- zinc-blende gallium arsenide, arsenic–gallium divacancy (V_As–V_Ga), charge +1, spin 1/2, about Cs symmetry, nucleus: As with 3 Ga at 2.41 to 2.44 Å, 3.63 Å from the atom with the most spin, mean of 2 alike: HSE06 (remark: sensitive to the k-mesh; the isotropic part lacks core polarization; in a test radical the isotropic part was over 25% off the all-electron value) ⁷⁵As isotropic hfcc 131 MHz, ⁷⁵As anisotropic HFCC (A∥ − A_iso)/2 17.3 MHz